{"formula": "*N₂O → *NO + *N on CH₂CHCH₂*-precovered Mo(110), 2.7 CH₂CHCH₂* nm⁻²", "case": "A = 1.12 nm²", "xc": "harmonic transition-state theory on r2SCAN+rVV10//rev-vdW-DF2", "remark": "the same calculation in rev-vdW-DF2 missed its lab check on clean surfaces' barriers; an adsorbed state may be short-lived; it may split as it lands", "log10 of the forward rate constant in s⁻¹ (200 °C)": 6.6, "log10 of the forward rate constant in s⁻¹ (300 °C)": 7.7, "log10 of the forward rate constant in s⁻¹ (400 °C)": 8.5}
{"formula": "reaction Ru(CH2CHCHCH2)(PhEt)* → Ru(PhEt)* + CH2CHCHCH2* on Ru(0001) precovered with 3.8 NH per nm²", "case": "1.59 nm² cell, PhEt: ethylbenzene", "xc": "harmonic transition-state theory on optB88-vdW//rev-vdW-DF2", "remark": "the same calculation in rev-vdW-DF2 missed its lab check on clean surfaces' barriers; a bond is so stretched that an adsorbate may be little more than its pieces; the barrier may be far too high, as the path may not begin at the reactant's lowest pose; DFT didn't follow the whole path; may be too fast, as any rise to the separated fragments isn't counted", "log10 of the forward rate constant in s⁻¹ (200 °C)": 4.5, "log10 of the forward rate constant in s⁻¹ (300 °C)": 5.9, "log10 of the forward rate constant in s⁻¹ (400 °C)": 6.9}